Computed values

Formula & Space group & Functional & Bulk modulus [GPa] \\
\hline
ErLuIn & P6$_{3}$/mmc, no. 194 & DFT-r2SCAN & 62 \\
B27 hafnium monoboride & - & DFT-r2SCAN & 204 \\
Zr$_{2}$Co$_{12}$P$_{7}$ & P-6, no. 174 & DFT-r2SCAN & 231 \\
CaSO$_{3}$ (calcium sulfite) & R-3, no. 148 & DFT-r2SCAN & 51 \\
La2Cu2Sn & Cmmm & DFT-r2SCAN & 64 \\
ScTiO & P-3m1, no. 164 & DFT-r2SCAN & 144 \\
AgNiF$_{6}$ & P-1, no. 2 & DFT-r2SCAN & 40 \\
Ba$_{2}$P$_{2}$Se$_{6}$ (barium hexaselenohypodiphosphate) & P2$_{1}$/c, no. 14 & DFT-r2SCAN & 25 \\
ScTe$_{5}$ & P-1, no. 2 & DFT-r2SCAN & 19 \\
BaPdIn$_{2}$ & Cmcm, no. 63 & r2SCAN+rVV10 & 47 \\
Nd$_{4}$ZnTe$_{3}$ & Pm-3m, no. 221 & r2SCAN+rVV10 & 62 \\
CuSe$_{2}$ (copper diselenide) & Pnnm, no. 58 & DFT-r2SCAN & 73 \\
Sc$_{3}$TiN$_{4}$ & R-3m, no. 166 & DFT-r2SCAN & 233 \\
Sc3MgRu2 & P4/mmm & DFT-PBEsol & 86 \\
YAu3 & Pmmn & DFT-r2SCAN & 112 \\
Mo2As3P & Cm & DFT-PBEsol & 166 \\
Nb$_{3}$Rh & Pm-3n, no. 223 & DFT-r2SCAN & 213 \\
ZnPdF$_{6}$ & R-3, no. 148 & r2SCAN+rVV10 & 52 \\
TaRu$_{5}$ & P-62m, no. 189 & DFT-r2SCAN & 307 \\
SrScSi$_{4}$N$_{7}$ & P6$_{3}$mc, no. 186 & DFT-r2SCAN & 197 \\
CsBiO$_{2}$ & C2/c, no. 15 & DFT-r2SCAN & 23 \\
InAlO$_{3}$ & P6$_{3}$/mmc, no. 194 & DFT-r2SCAN & 208 \\
Hf$_{3}$B$_{4}$ & Immm, no. 71 & DFT-r2SCAN & 223 \\
Ni$_{3}$(AsO$_{4}$)$_{2}$ (nickel arsenate) & Cmce, no. 64 & r2SCAN+U & 151 \\
Cu$_{5}$SnO$_{4}$(BO$_{3}$)$_{2}$ & P2$_{1}$/c, no. 14 & r2SCAN+U & 105 \\
Gd5Y3O12 & C2 & DFT-r2SCAN & 144 \\
Sc2Ni2Tl & P4/mbm & DFT-r2SCAN & 105 \\
CaAg$_{2}$Al$_{3}$ & P6/mmm, no. 191 & DFT-r2SCAN & 81 \\
SrPd$_{2}$Bi$_{2}$ & P2$_{1}$/m, no. 11 & DFT-r2SCAN & 70 \\
HgSnS$_{3}$ & C222$_{1}$, no. 20 & DFT-r2SCAN & 25 \\
ZrNb2C2 & Immm & DFT-r2SCAN & 204 \\
SrIr4Ge2 & P42/mnm & DFT-r2SCAN & 188 \\